Computed values

La3Ga4Ge4 (lanthanum gallium germanide) (P2/m, No. 10), (110)-oriented surface by r2SCAN+rVV10 -> work function 3.65 eV
La2Zn3Ga5 (P-4m2), (110) surface by DFT (r2SCAN) -> work function 3.88 eV